First-principles data

Crystal & Symmetry & Case & Method & Remark & Calculated smallest direct gap [eV] \\
\hline
rock-salt LaP & Fm-3m, No. 225 & -1.5% [001] uniaxial strain & SCAN & doubtful: the gap is so narrow that the bands may be crossed or inverted & 0.266 \\
Ba$_{2}$CuO$_{2}$Cl & R-3m, No. 166 & - & HSE06 hybrid DFT & - & 3.929 \\